First-principles data

According to PBE, a β-AlPt(110) slab (t_film = 10.9 Å) has an E_vac − EF of 4.82 eV.
According to PBEsol, a TiW(100) slab [Cmmm] (t_film = 9.4 Å) has a DOS near EF (about ±0.2 eV) of 1.392 states/eV per atom.